compound  space group  case  functional  remark  result
YScInN3  I4mm  neutral Sc vacancy, 30-atom cell  AM05  doubtful: the moment doesn't fit the electron count, so bands are partly filled on this k-mesh  cell spin magnetic moment 2.423 μB; largest atomic spin magnetic moment 0.205 μB
K2TaNbO6  Pm  neutral O vacancy (site 3 of 5), 30-atom cell  DFT (PBE)  doubtful  cell spin magnetic moment 0.417 μB; largest atomic spin magnetic moment 0.152 μB
half-Heusler HfCoBi  F-43m, no. 216  Ru incorporated on the Co sublattice, substituted fraction x = 1/8  r2SCAN meta-GGA  doubtful  cell spin magnetic moment 0.408 μB; largest atomic spin magnetic moment 0.030 μB
YScGa4N6  Cm, no. 8  C incorporated on the N sublattice (site 3 of 4), doped with 8.33% carbon  DFT (PBE)  doubtful  cell spin magnetic moment 0.997 μB
Mo2SeTe3  P3m1  neutral Te vacancy (site 2 of 6), 36-atom cell  rVV10  -  cell spin magnetic moment 2 μB; largest atomic spin magnetic moment 0.534 μB
alpha-quartz BeF2  P3121  O substituting for F, 5.56% O  DFT (PBEsol)  -  cell spin magnetic moment 1 μB; largest atomic spin magnetic moment 0.652 μB
NbCl4  C2/m, no. 12  Te incorporated on the Cl sublattice (site 1 of 3), substituted fraction x = 1/24  vdW-DF-cx  -  cell spin magnetic moment 1 μB; largest atomic spin magnetic moment 0.339 μB
ordered In0.5Ga0.5S  P-6m2, no. 187  Cd incorporated on the In sublattice, substituted fraction x = 1/8  DFT-LDA  doubtful  cell spin magnetic moment 0.001 μB; largest atomic spin magnetic moment 0.000 μB
schafarzikite-type ZnSb2O4  -  Cu incorporated on the Zn sublattice, substituted fraction x = 1/4  PBE+D3(BJ)+U  -  cell spin magnetic moment 1 μB; largest atomic spin magnetic moment 0.690 μB
K4ZnP2  R-3m, no. 166  Ag incorporated on the Zn sublattice, 1 in every 4, with +3% equibiaxial strain parallel to (0001) in the ordered crystal's frame  AM05  -  cell spin magnetic moment 1 μB; largest atomic spin magnetic moment 0.136 μB
Hf3N4  Fd-3m, no. 227  neutral Hf-site vacancy (6-fold site), 28 atoms per supercell  DFT (PBE)  -  cell spin magnetic moment 2.043 μB; largest atomic spin magnetic moment 0.358 μB
InGaSSe  P-6m2, no. 187  Pb incorporated on the Ga sublattice, doped with 12.5% lead  rVV10  doubtful: the moment doesn't fit the electron count, so bands are partly filled on this k-mesh  cell spin magnetic moment 0.556 μB; largest atomic spin magnetic moment 0.070 μB